Computed values

With PBEsol+DMFT at 600 K, we obtain for RbCoO2 (I-42d) (double counting: following, kelvin: 600) a magnetic ions' share of the states at the poorer edge of the gap by DMFT, taken as 0 if there is no gap or a wide band sets it of 81 %. Calculations on FeF$_4$ (P4$_2$/mnm) (double counting: following, kelvin: 600) with PBEsol+DMFT at 600 K yield a magnetic ions' share of the states at the poorer edge of the gap by DMFT, taken as 0 if there is no gap or a wide band sets it of 54 %.